Calculated properties

| crystal | theory | remark | result |
|---|---|---|---|
| gas-phase reaction Zr(vinyl)Cl3 → ZrCl3 + vinyl | CCSD(T)//PBE0-D3(BJ) | not checked against measurements | bond dissociation enthalpy at 298 K 329.4 kJ/mol |
| gas-phase reaction IrCp(CO)(OH2) → IrCp(CO) + H2O | ωB97M-V//PBE0-D3(BJ) | not checked against measurements; a ground state's spin is unsure | bond dissociation enthalpy at 298 K 79.9 kJ/mol; Gibbs energy of reaction at 298 K and 1 bar 34 kJ/mol; Gibbs energy of reaction at 500 K and 1 bar 3 kJ/mol; Gibbs energy of reaction at 700 K and 1 bar -27 kJ/mol |
| gas-phase reaction ScCp2(SH) → ScCp2 + SH | ωB97M(2)//PBE0-D3(BJ) | not checked against measurements | bond dissociation enthalpy at 298 K 387.8 kJ/mol |
| gas-phase reaction SH → S + H | ωB97M(2)//PBE0-D3(BJ) | not checked against measurements | bond dissociation enthalpy at 298 K 352.2 kJ/mol |